Simulation summary

reaction Ru(Me-amd)2(CO)2(g) + 5 O2(g) → Ru(s) + 6 CO2(g) + 4 HCN(g) + 7 H2(g), Me-amd: N,N'-dimethylacetamidinate
functional: r2SCAN+rVV10//rev-vdW-DF2
remark: this method missed its lab check, putting depositions too far uphill
electronic reaction energy: -11.47 eV
reaction free energy with each gas at 1 bar (200 °C): -19.79 eV
reaction free energy with each gas at 1 bar (300 °C): -21.19 eV
reaction free energy with each gas at 1 bar (400 °C): -22.61 eV

0.25 ML O(fcc)/Ir(111)-(2×2), surface Ir atom (bonded to 9 Ir, and to O and C of the adsorbate; 1.2 Å below the adsorbate-free surface's top heavy atom) beside intact adsorbed Co(CO)3(NO), coverage 0.98 × 10¹⁴ cm⁻²
functional: r2SCAN+rVV10
remark: partly dissociated, with a bond stretched by over 18%; at best metastable, as a reacted form is lower
shortest bond length Ir-Ir: 2.65 Å
longest bond length Ir-Ir: 2.77 Å
bond length Ir-O (to the adsorbate): 2.23 Å
bond length Ir-C (to the adsorbate): 2.56 Å

a-In-Zn-O (cation ratio In:Zn = 1:5), O atom (neighbours Zn at 1.91 Å (which has 3 O), Zn at 2.07 Å (4 O), Zn at 2.14 Å (4 O), In at 2.14 Å (5 O); 2.35 Å from the defect) at an O vacancy (charge +2; the missing O was bonded to 1 In and 3 Zn; nearest metals Zn at 1.7 Å, Zn at 1.9 Å, Zn at 2.5 Å, In at 2.7 Å and Zn at 3.3 Å)
functional: LAK ΔSCF on r2SCAN geometries
remark: not checked against measurements; a learned potential made the glass; includes a lasting rearrangement of the glass; without the cell's charged background, about 0.2 eV higher per unit of positive charge
core-level O 1s binding-energy shift (relative to its element's mean in the defect-free film): 0.80 eV

wurtzite beryllium monoxide, (B(Be) + H(i)) complex, charge 0, Cs symmetry, local vibrational mode: the 3rd highest of 3, a bend or wag of H across its bond to B
functional: r2SCAN
harmonic wavenumber: 1674 cm-1
harmonic wavenumber (D in place of the defect's H): 1220 cm-1
harmonic wavenumber (¹⁸O in place of ¹⁶O at an O 1.51 Å from the defect's B): 1671 cm-1

a-In-Ga-O (cation ratio In:Ga = 1:5), O atom (bonded to 2 Ga; 1.76 Å from the defect) at interstitial H (charge +1; as a hydroxyl; nearest metals Ga at 2.5 Å, Ga at 2.6 Å, In at 2.7 Å, Ga at 3.2 Å and Ga at 3.4 Å)
functional: r2SCAN
remark: not checked against measurements; a learned potential made the glass; includes a lasting rearrangement of the glass; without the cell's charged background, about 0.2 eV higher per unit of positive charge; with the core hole its sign may differ
initial-state O 1s binding-energy shift (relative to its element's mean in the defect-free film): -0.74 eV
initial-state O 1s binding-energy shift (relative to the same atom without the defect): 0.29 eV

ScAl in #221, silicon diffusion by exchange with a vacancy, Si substituting for Sc together with an Sc vacancy as the initial state, whose lowest-energy solute-vacancy complex places Si on an Al site
functional: r2SCAN
Bader charge of Si (in the lowest state): -1.88 e
magnetic moment of Si (in the lowest state): 0 μB
relaxation volume (in the lowest state): -20.7 Å³
shortest Si-Sc distance (in the lowest state): 2.81 Å
shortest Si-Al distance (in the lowest state): 2.84 Å

HfSi2 in Cmcm, free-standing 0.83 nm thick (110) film, 14 atomic layers, both faces Si-terminated and cut 0.38 Å above the next Si layer
functional: PBEsol on rescaled r2SCAN geometries
density of states at the Fermi level: 0.350 states/(eV atom)

N_O defect near the interface between amorphous SiO2 and the amorphous InGaZnO4 beneath it, site in the amorphous InGaZnO4 film, 3.0 Å off interface 1, bonds to 1 gallium, 1 indium and 2 zinc
functional: HISS
remark: one site in one model; a metastable level in HSE06; not converged with the cell's size; the same calculation in HSE06 missed its lab check
transition level above valence band of amorphous InGaZnO4 (0/-1): 2.29 eV

hydrogen interstitial (H_i) in amorphous SnO2, EF at CBM, ½H2 as reference state, 156-atom structure no. 3
functional: HSE06
remark: a learned potential made the glass; not checked against measurements
formation energy at the most stable site (charge +1): -1.82 eV
formation energy at the most stable site (charge -1, counting only the hydride at -1): 0.93 eV

monoclinic gallium sesquioxide, (Ca(Ga) + Cl(O)) complex, charge +1, spin 1/2, on the O site with 3 Ga at a mean 1.91 Å and the Ga site with 6 O at a mean 2.00 Å, about C1 symmetry, nucleus: O with 3 Ga at 1.86 to 1.96 Å, 2.71 Å from the atom with the most spin
functional: DD-PBE0 on HSE06 geometries
isotropic ¹⁷O hyperfine coupling a: -10.3 MHz
axial ¹⁷O hyperfine coupling b (A∥ = a + 2b): -8.30 MHz
quadrupole coupling eQVzz/h of ¹⁷O: 6.76 MHz
net spin on the atom (in its Voronoi cell): 0.044 electrons

a-Ga-Zn-O (cation ratio Ga:Zn = 5:1), O atom (bonded to 3 Ga; 2.96 Å from the defect) at an O vacancy holding one H (charge -1; as H on metal; the missing O was bonded to 3 Ga; nearest metals Ga at 1.8 Å, Ga at 1.8 Å, Ga at 1.9 Å, Zn at 3.6 Å and Ga at 3.6 Å)
functional: r2SCAN
remark: not checked against measurements; a learned potential made the glass; metals trap two of the electrons; without the cell's charged background, about 0.2 eV higher per unit of positive charge; with the core hole its sign may differ
initial-state O 1s binding-energy shift (relative to its element's mean in the defect-free film): -0.17 eV
initial-state O 1s binding-energy shift (relative to the same atom without the defect): -0.58 eV

(0001) face of β-Si3N4 bearing 6.0 NH2 and 6.0 NH per 100 Å², reaction N-Ti(NH2)(NMe2)2* + NH3 → N-Ti(NH2)2(NMe2)* + HNMe2 (co-reactant's ligand exchange; following N-H* + Ti(NMe2)4 → N-Ti(NMe2)3* + HNMe2 and then N-Ti(NMe2)3* + NH3 → N-Ti(NH2)(NMe2)2* + HNMe2; the grafted Ti is bonded to one NH of the surface), lateral cell size 1.50 nm²
functional: rev-vdW-DF2//r2SCAN+rVV10
remark: r2SCAN+rVV10 missed its lab check on barriers
activation barrier (from the adsorbed state): 0.95 eV
transition-state energy (relative to the separated reactants): 0.64 eV
reverse barrier (from the adsorbed products): 0.33 eV
overall barrier (largest rise from any state to a later one, desorption included): 0.95 eV

uncoated RuO2(110) substrate, ordered monolayer of the sulfonic acid C12H26O3S (R-SO3H → RSO3* + H*, R = dodecyl, H* on a surface anion)
functional: optB88-vdW on rev-vdW-DF2 geometries
remark: not checked against measurements; r2SCAN+rVV10's magnetism here may be an artefact; a small difference, which magnifies errors; at one density or more, without spin, though the layer may be magnetic
reaction energy per added molecule (on going from 2.55 to 3.40 per nm², negative if favourable): -2.5 eV

F diffusion toward the bulk at the Si-terminated PtSi(011) surface, b < a < c convention, F at 1.3 atoms/nm², from its ground-state adsorption site into its ground-state site within 2.37 Å
functional: rev-vdW-DF2
remark: not checked against measurements; the saddle leads to a state with a displaced host atom
overall barrier (without zero-point energy): 4.32 eV
zero-point correction to the barrier: -0.01 eV
rate prefactor (300 °C): 2.1e+12 s⁻¹

diffusion of the pair of substitutional Mo and a vacancy on Si sites along the (131) twin boundary in C54 TiSi2, with a the shortest axis and c the longest
functional: r2SCAN
remark: not checked against measurements
migration barrier (along [10-1]): 1.92 eV
migration barrier (in the plane, perpendicular to [10-1]): 2.57 eV
migration barrier in the easiest direction minus the bulk's: 0.72 eV
migration barrier in the easiest direction minus the bulk's, plus the segregation energy: -1.24 eV

In-O cleavage by aqueous HO2⁻ (O-O bond preserved) in an In(OH)2(H2O)-OIn(OH)2(H2O) cluster representing In2O3, 3 extra explicit H2O, [etchant] = 1 M, incoming ligand coordinates to the metal first
functional: ωB97M-V/SMD//B3LYP-D4
remark: this method missed its lab check; includes the metal's uptake of water; the metal may hold too few waters; forms with a further bridge, which can be much lower, were left out
electronic energy of the reactant complex relative to the separated reactants: -151.2 kJ/mol
electronic energy of the second transition state relative to the separated reactants (H transfer): -132.0 kJ/mol